At the r2SCAN+rVV10 level, the etch reaction NiF2(s) + 2 H2(g) → NiH2(g) + 2 HF(g) of periodic bulk crystal of NiF2 (P42/mnm) (remark: another spin state is close in energy) shows an overall reaction energy, normalized per atom removed of 5.49 eV.
According to ωB97M-V//r2SCAN+rVV10, the etch reaction CrF3(s) + Hhfac(g) → CrF2(hfac)(g) + HF(g) of periodic bulk crystal of CrF3 (R-3c) (remark: only r2SCAN+rVV10 has a lab check's verdict) has an overall reaction energy, normalized per atom removed of 3.13 eV.